First-principles data

When Ba4Sn5Ge2 (P2/m, no. 10) is calculated with r2SCAN meta-GGA, the unscreened plasma energy of free electrons is 2.54 eV, the least unscreened plasma energy over polarisations is 2.38 eV, the lowest plasmon is 10.66 eV, the plasmonic quality −ε1/ε2 at 633 nm is 0.05, the sunlight absorbed by an opaque piece is 50 % and the daylight through a 10 nm film is 33 %.
When BaPbCl4 (P4/mmm, no. 123) is calculated with r2SCAN+rVV10, the hole mass (in the ab plane) is 1.4 m_e and the hole mass (along c) is 1.8 m_e.